Simulation summary

DFT (r2SCAN) predicts that AgCs2ClF8 (space group Immm) has a calculated direct band gap of 1.88 eV.
hybrid DFT (HSE06) gives GeSeS (space group Cc) a calculated direct band gap of 3.25 eV and a D_calc of 3.81 g cm⁻³. In the lab, GeSeS (β) shows a density of 3.6 g/cm³ (after shock compression).
hybrid DFT (HSE06) gives Ca2SiSe4 (space group Pnma) a calculated direct band gap of 3.46 eV.
hybrid DFT (HSE06) gives Ta2Sn2O7 (space group Cc) a calculated direct band gap of 2.58 eV.
hybrid DFT (HSE06) predicts that Mg3Si2O9H4 (space group P6_3cm) has a calculated direct band gap of 6.28 eV.
HSE06+D3 gives ScSeBr (space group P21/m) a calculated direct band gap of 2.93 eV, a D_calc of 4.45 g cm⁻³ and a decomposition energy ΔEd (compound minus competing phases) of 57 meV atom⁻¹.
hybrid DFT (HSE06) gives CsCuTeO3 (space group C2/m) a calculated direct band gap of 3.89 eV.
hybrid DFT (HSE06) predicts that SbTeI (space group R3m) has a calculated direct band gap of 1.26 eV.
hybrid DFT (HSE06) gives PdBeF4 (space group I-4) a calculated direct band gap of 3.75 eV.
hybrid DFT (HSE06) gives TiScNaO4 (space group Pnma) a calculated direct band gap of 4.25 eV.
r2SCANh predicts that SnInF3 (space group P4mm) has a calculated direct band gap of 4.34 eV and a D_calc of 4.53 g cm⁻³.
hybrid DFT (HSE06) predicts that RhSrIO6 (space group P312) has a calculated direct band gap of 3.68 eV.
hybrid DFT (HSE06) gives beta-cadmium uranate a calculated direct band gap of 3.92 eV.
hybrid DFT (HSE06) gives Ca3PN (space group Pnma) a calculated direct band gap of 2.07 eV.
r2SCAN+rVV10 predicts that In2CuSe3Br (space group P1) has a calculated direct band gap of 0.84 eV.
r2SCANh gives barium nitride hydride (space group R-3m) a calculated direct band gap of 2.21 eV and a D_calc of 5.01 g cm⁻³.
hybrid DFT (HSE06) predicts that Zn2SiSe4 (space group I-4) has a calculated direct band gap of 2.82 eV.
hybrid DFT (HSE06) gives alpha-hafnium nitride iodide a calculated direct band gap of 2.60 eV.
hybrid DFT (HSE06) predicts that CdZrO3 (space group R3c) has a calculated direct band gap of 4.22 eV.
hybrid DFT (HSE06) predicts that potassium tetrahydroborate (space group F-43m) has a calculated direct band gap of 7.48 eV.
hybrid DFT (HSE06) predicts that TlCa2SbTe4 (space group C2/c) has a calculated direct band gap of 1.50 eV.
hybrid DFT (HSE06) predicts that NbOBr3 (space group P-421m) has a calculated direct band gap of 3.00 eV.
hybrid DFT (HSE06) gives Ti2RbO2F5 (space group Pmm2) a calculated direct band gap of 5.25 eV.
hybrid DFT (HSE06) gives calcium hydride fluoride (space group F-43m) a calculated direct band gap of 6.61 eV.
hybrid DFT (HSE06) gives Bi2YO4I (space group P4/mmm) a calculated direct band gap of 2.67 eV.
hybrid DFT (HSE06) predicts that ZrCdRbF7 (space group Cmcm) has a calculated direct band gap of 7.55 eV.
hybrid DFT (HSE06) predicts that Cs2PoSe2 (space group Immm) has a calculated direct band gap of 1.15 eV and a calculated band gap including spin-orbit coupling of 1.40 eV.
hybrid DFT (HSE06) gives ordered K0.5Na0.5H (space group R-3m) a calculated direct band gap of 4.76 eV.
hybrid DFT (HSE06) gives β-aluminium titanate a calculated direct band gap of 5.01 eV.
hybrid DFT (HSE06) predicts that Ge3Si2O25P6 (space group P-31c) has a calculated direct band gap of 6.61 eV.
hybrid DFT (HSE06) gives AgYBaSe3 (space group Cmcm) a calculated direct band gap of 2.39 eV.
hybrid DFT (HSE06) predicts that Cd(OH)Cl (space group P63mc) has a calculated direct band gap of 4.06 eV.